{"compound": "ditungsten carbide", "space_group": "R-3m, rhombohedral", "method": "PET-OMAD-S (machine-learned potential)", "E_f [eV/atom]": -0.04, "experiment": "W2C (β): formation enthalpy = -26 kJ/mol (single crystal)"}
{"compound": "Bi4Se2S", "space_group": "R-3m, rhombohedral", "method": "rVV10", "E_f [eV/atom]": -0.30}
{"compound": "CaP2", "space_group": "P21/m, monoclinic", "method": "r²SCAN", "E_f [eV/atom]": -0.86}
{"compound": "Au3Y2Si", "space_group": "R-3m, rhombohedral", "method": "DFT-LDA", "E_f [eV/atom]": -0.66}
{"compound": "nickel diphosphide", "space_group": "Pnnm, orthorhombic", "method": "SCAN", "remark": "doubtful: it includes the strain energy of another functional's geometry", "E_f [eV/atom]": -0.45, "experiment": "NiP2 (C2/c): formation enthalpy = -129.3 kJ/mol (298 K, relative to white phosphorus)"}
{"compound": "OsTi3", "space_group": "Immm, orthorhombic", "method": "RPA@r2SCAN", "E_f [eV/atom]": -0.36}
{"compound": "Pb6SiO8", "space_group": "F-43m, cubic", "method": "SOGGA11", "remark": "doubtful: it includes the strain energy of another functional's geometry", "E_f [eV/atom]": -1.17}
{"compound": "bismuth sulfide", "space_group": "C2/c, monoclinic", "method": "PET-OMat-S+D3(BJ) (machine-learned potential)", "E_f [eV/atom]": -0.44, "experiment": "Bi2S3 (bismuthinite, Pnma): formation enthalpy = -143.1 kJ/mol"}
{"compound": "Sc2AsTe", "space_group": "P63/mmc, hexagonal", "method": "AM05", "remark": "doubtful: it includes the strain energy of another functional's geometry", "E_f [eV/atom]": -1.40}
{"compound": "Zn5Sn3Se8", "space_group": "R-3m", "method": "PET-OMat-S (machine-learned potential)", "E_f [eV/atom]": -0.39}
{"compound": "ZrHfSiP", "space_group": "R3m, rhombohedral", "method": "MS-B86bl", "E_f [eV/atom]": -0.87}
{"compound": "Cd2HgTe3", "space_group": "Pmn21, orthorhombic", "method": "HSE", "E_f [eV/atom]": -0.49}